Computed values

PBEsol run on In2SbBi (I-42d), neutral In vacancy, 32-atom cell, from the pure elements (remark: doubtful) finished: energy of formation = 1.52 eV
PET-OMat-S+D3(BJ) (machine-learned potential) run on InGa2TeSe2 (P1), neutral In vacancy defect (VIn) (next to 1 Ga and 3 Se), 36-atom cell, from the pure elements finished: energy of formation = 2.20 eV
PET-MAD-S 1.6 (machine-learned potential) run on ZrBi (P4/nmm), neutral Bi interstitial, 32-atom cell, Zr-rich finished: energy of formation = 5.32 eV
r2SCAN run on Ta5W (Cmmm), neutral Ta-on-W antisite defect (TaW), 24-atom cell, Ta-rich finished: energy of formation = 0.04 eV
PET-OMat-S (machine-learned potential) run on Pd3Ni3Ag2Sn4 (P2/m), neutral Ni vacancy defect (VNi) (11-fold site), 24-atom cell, from the pure elements finished: energy of formation = -0.08 eV
PBEsol run on Co2GaGe (Fm-3m), neutral Ge-on-Co antisite defect (GeCo), 32-atom cell, from the pure elements (remark: doubtful) finished: energy of formation = 2.94 eV
LDA run on Ba2Au3InGa4 (P-4m2), neutral Ga-on-Au antisite defect (GaAu) (5-fold site), 30-atom cell, from the pure elements (remark: doubtful: it includes the strain energy of another functional's geometry) finished: energy of formation = 0.20 eV
GAM run on Ta2Pt9Ni (P4/mmm), neutral Pt vacancy defect (VPt) (site 4 of 4), 24-atom cell, from the pure elements (remark: doubtful: it includes the strain energy of another functional's geometry) finished: energy of formation = 2.32 eV
r2SCAN run on Zr3SSe4Te (P3m1), neutral Te-on-Se antisite defect (TeSe) (site 3 of 4), 36-atom cell, from the pure elements (remark: doubtful: it includes the strain energy of another functional's geometry) finished: energy of formation = 0.89 eV
PET-OMat-S (machine-learned potential) run on MnSnSe4 (C2/m), neutral Sn vacancy defect (VSn), 36-atom cell, from the pure elements (remark: doubtful: it includes the strain energy of another functional's geometry) finished: energy of formation = 2.98 eV
r2SCAN+rVV10 run on Sc2ZrO (Cmmm), neutral interstitial Xe atom (Xe(i)), 36-atom cell, from the pure elements finished: energy of formation = 7.38 eV
mBEEF run on HfZrN2 (P-6m2), neutral Hf vacancy, 48-atom cell, from the pure elements (remark: doubtful: it includes the strain energy of another functional's geometry) finished: energy of formation = 3.67 eV
PBEsol run on Ca2NH (Fd-3m), neutral N vacancy, 32-atom cell, from the pure elements finished: energy of formation = 3.16 eV
r2SCAN run on SrMgPd5P2 (P4/mmm), neutral Mg-on-Sr antisite defect (MgSr), 36-atom cell, from the pure elements finished: energy of formation = 1.58 eV
r2SCAN run on RuRh2Al3 (P4/mmm), neutral interstitial H atom (H(i)), 24-atom cell, from the pure elements finished: energy of formation = 0.53 eV
optB88-vdW run on Ba2Pd3AgSb4 (P-4m2), neutral Ba self-interstitial (Ba(i)), 30-atom cell, from the pure elements (remark: doubtful: it includes the strain energy of another functional's geometry) finished: energy of formation = 4.36 eV